Calculated properties

Task: estimate the r²SCAN+D3(BJ) result for TiV₃ in P4/nmm, #129.
Answer: density of states within about 0.4 eV of the Fermi energy 1.568 states/eV per atom

Task: estimate the DFT (LDA) result for Sr₂Ag₂PBi in P3m1, #156.
Answer: density of states within about 0.4 eV of the Fermi energy 0.170 states/eV per atom

Task: estimate the HSE03+SOC result for Cu₂PdAuSn₂ in I4mm, #107 (1:1 superlattice).
Answer: density of states within about 0.4 eV of the Fermi energy 0.273 states/eV per atom

Task: estimate the AM05 result for aluminum diboride (AlB₂) in P6/mmm, #191.
Answer: density of states within about 0.4 eV of the Fermi energy 0.124 states/eV per atom

Task: estimate the DFT-HSE06 result for Sc₂Ag₂Cu₂InGa in P4̄m2, #115 (2:2 superlattice).
Answer: density of states within about 0.4 eV of the Fermi energy 0.282 states/eV per atom

Task: estimate the vdW-DF-C09 result for K2FeRuO6 in Fm-3m (1 + 1 superlattice).
Answer: density of states within about 0.4 eV of the Fermi energy 0.492 states/eV per atom, spin polarisation near the Fermi level 6.99 % and maximum site-projected spin moment 3.362 μ_B

Q: What does DFT-PBEsol give for Pt2AgGa in P4/mmm?
A: The density of states within about 0.4 eV of the Fermi energy is 0.246 states/eV per atom.

Q: What does DFT-HSE06 give for MoWAg2CuAl3 in Pm (2 + 2 superlattice) (remark: doubtful: the average over energy may be far from the value at the Fermi level itself, and can even change the other way)?
A: The density of states within about 0.4 eV of the Fermi energy is 0.390 states/eV per atom.

Task: estimate the DFT-PBEsol result for Ti₄ZnGaN₂ in P6̄m2, #187 (1:1 superlattice).
Answer: density of states within about 0.4 eV of the Fermi energy 0.453 states/eV per atom

Task: estimate the optB88-vdW result for tetragonal dichromium boride.
Answer: density of states within about 0.4 eV of the Fermi energy 0.849 states/eV per atom

Task: estimate the DFT-PBEsol result for ZrTiIr4Cu2 in P4/mmm (1 + 1 superlattice) (remark: doubtful: the average over energy may be far from the value at the Fermi level itself, and can even change the other way).
Answer: density of states within about 0.4 eV of the Fermi energy 0.702 states/eV per atom

Q: What does HSEsol give for Ag₂In in Cmcm, #63?
A: The density of states within about 0.4 eV of the Fermi energy is 0.236 states/eV per atom.

Q: What does r²SCAN-L give for SnAu in P6/mmm (1 + 1 superlattice)?
A: The density of states within about 0.4 eV of the Fermi energy is 0.524 states/eV per atom.

Task: estimate the DFT-HSE06 result for ScNi4Zn in F-43m.
Answer: density of states within about 0.4 eV of the Fermi energy 0.367 states/eV per atom

Q: What does r²SCAN+SOC give for Sc3BiSbTe in P2/m (1 + 1 superlattice)?
A: The density of states within about 0.4 eV of the Fermi energy is 0.457 states/eV per atom.

Q: What does EV93 give for MoWV₈ in P4/n, #85 (2:2 superlattice)?
A: The density of states within about 0.4 eV of the Fermi energy is 1.367 states/eV per atom.

Q: What does vdW-DF3-opt2 give for AgCu2Br4 in P-42m?
A: The density of states within about 0.4 eV of the Fermi energy is 0.917 states/eV per atom.

Q: What does DFT (LDA) give for Mg₂ZnAl₂ in P2/m, #10?
A: The density of states within about 0.4 eV of the Fermi energy is 0.396 states/eV per atom.

Q: What does DFT-r2SCAN give for Ca₄Pt₄AlCd in Pmmm, #47 (1:1 superlattice)?
A: The density of states within about 0.4 eV of the Fermi energy is 0.373 states/eV per atom.

Task: estimate the SCAN result for NbCo₂Ga in Fm3̄m, #225.
Answer: density of states within about 0.4 eV of the Fermi energy 0.261 states/eV per atom, spin polarisation near the Fermi level 66.94 % and maximum site-projected spin moment 1.165 μ_B

Task: estimate the optB86b-vdW result for Ta6FeRu in Amm2 (1 + 1 superlattice).
Answer: density of states within about 0.4 eV of the Fermi energy 0.724 states/eV per atom

Q: What does DFT-r2SCAN give for BaIrS₂ in Cmcm, #63?
A: The density of states within about 0.4 eV of the Fermi energy is 0.440 states/eV per atom.

Q: What does OFR2 give for Ti2Pt2CuPdAu2 in P-4m2 (2 + 2 superlattice)?
A: The density of states within about 0.4 eV of the Fermi energy is 0.608 states/eV per atom.

Task: estimate the AM05 result for Nb₅Mn in Cmmm, #65.
Answer: density of states within about 0.4 eV of the Fermi energy 1.060 states/eV per atom

Q: What does DFT-r2SCAN give for Hf₂Nb₂C₂SeS in P6̄m2, #187 (1:1 superlattice)?
A: The density of states within about 0.4 eV of the Fermi energy is 0.352 states/eV per atom.

Task: estimate the SG4 result for Mg₂Cd₄AlGa in C2/m, #12 (2:2 superlattice) (remark: doubtful: the cells may differ in a second way, such as a distortion that only some of them made, so their differences needn't come from the stated change).
Answer: density of states within about 0.4 eV of the Fermi energy 0.295 states/eV per atom

Task: estimate the WC result for MoPtPd in Imm2.
Answer: density of states within about 0.4 eV of the Fermi energy 0.639 states/eV per atom

Task: estimate the DFT-r2SCAN result for Ti₂Ta₂Ru₂Co₃Ni₃ in R3m, #160 (2:2 superlattice).
Answer: density of states within about 0.4 eV of the Fermi energy 1.255 states/eV per atom

Task: estimate the TM result for MgAuB₄ in P6/mmm, #191 (2:2 superlattice).
Answer: density of states within about 0.4 eV of the Fermi energy 0.274 states/eV per atom

Q: What does optB88-vdW give for La₂Y₂GePTe₂ in Cmm2, #35 (2:2 superlattice)?
A: The density of states within about 0.4 eV of the Fermi energy is 0.318 states/eV per atom.

Task: estimate the TPSS result for HfZrCu2Sn4 in P4mm.
Answer: density of states within about 0.4 eV of the Fermi energy 0.427 states/eV per atom

Task: estimate the DFT-r2SCAN result for MoWRhCo in Pmmm, #47 (2:2 superlattice) (remark: doubtful: differences from other cells or methods may come from unequal k-meshes, smearings or other settings).
Answer: density of states within about 0.4 eV of the Fermi energy 0.669 states/eV per atom